Calculations on the (100) facet of KAg₂SbTe₄ in I4̄2m (7.3 Å film) with GGA-PBEsol yield a mean distance to the nearest neighbour of 2.783 Å, a distance between the film's outermost nuclei of 6.439 Å and a shortest distance between two atoms of 2.665 Å.
With LDA+U, we obtain for BaSrZrTiO₆ in Pmm2 (remark: doubtful) a hole mass (harmonic mean over directions) of 1.240 m_e.
With GGA-PBE, we obtain for HfTiGeSi₃ in C2 (remark: doubtful: it includes the strain energy of another functional's geometry) an energy of formation of -0.46 eV/atom.
Calculations on the (11-20) surface of wurtzite GaAs in P63mc (10.0 Å film) with HSE06@PBE yield an ionization energy of 5.45 eV. When GaAs (F-43m) is measured, the ionisation energy is 5.56 eV.